Calculated properties

1. amorphous SiO2 with 4.1 OH per nm², pentakis(dimethylamido)tantalum adsorbed, 1.45 nm² cell: transition-state theory on HSE06-D3(BJ)//r²SCAN+rVV10 (remark: not checked against measurements; one patch of a glass that a learned potential made; the slab has a lower form) activation energy for molecular desorption from the Arrhenius equation at 250 °C 1.21 eV, common logarithm of k_des in s⁻¹ for the molecularly adsorbed species leaving intact at 150 °C 5.3, common logarithm of k_des in s⁻¹ for the molecularly adsorbed species leaving intact at 250 °C 8.1, common logarithm of k_des in s⁻¹ for the molecularly adsorbed species leaving intact at 350 °C 10.0, common logarithm of k_des in s⁻¹ for the molecularly adsorbed species leaving intact at 450 °C 11.3
2. bare Ru(0001), triethylaluminium adsorbed, 1.01 nm² cell: transition-state theory on rev-vdW-DF2//r²SCAN+rVV10 (remark: this method missed its lab check on desorption) activation energy for molecular desorption from the Arrhenius equation at 250 °C 2.44 eV, common logarithm of k_des in s⁻¹ for the molecularly adsorbed species leaving intact at 150 °C -9.5, common logarithm of k_des in s⁻¹ for the molecularly adsorbed species leaving intact at 250 °C -4.0, common logarithm of k_des in s⁻¹ for the molecularly adsorbed species leaving intact at 350 °C -0.2, common logarithm of k_des in s⁻¹ for the molecularly adsorbed species leaving intact at 450 °C 2.5
3. bare W(110), (cyclopentadienyl)tris(dimethylamido)hafnium adsorbed on a full inhibitor layer of ethanol (bound by EtOH → C2H5O* + ½ H2; 6.7 per nm²), 1.48 nm² cell: transition-state theory on optB88-vdW//r²SCAN+rVV10 (remark: not checked against measurements; with estimated vibrations) activation energy for molecular desorption from the Arrhenius equation at 250 °C 0.86 eV, common logarithm of k_des in s⁻¹ for the molecularly adsorbed species leaving intact at 150 °C 8.9, common logarithm of k_des in s⁻¹ for the molecularly adsorbed species leaving intact at 250 °C 10.9, common logarithm of k_des in s⁻¹ for the molecularly adsorbed species leaving intact at 350 °C 12.2
4. amorphous Al2O3 with 7.2 OH per nm², Mo(CO)6 adsorbed on a full inhibitor layer of HCOOH (bound by HCOOH + OH* → CHO2* + H2O; 4.5 per nm²), less one molecule per cell,, 1.11 nm² cell: transition-state theory on ωB97M-V//r²SCAN+rVV10 (remark: not checked against measurements; one patch of a glass that a learned potential made; the slab has a lower form; with estimated vibrations) activation energy for molecular desorption from the Arrhenius equation at 250 °C 0.63 eV, common logarithm of k_des in s⁻¹ for the molecularly adsorbed species leaving intact at 150 °C 8.9, common logarithm of k_des in s⁻¹ for the molecularly adsorbed species leaving intact at 250 °C 10.3, common logarithm of k_des in s⁻¹ for the molecularly adsorbed species leaving intact at 350 °C 11.3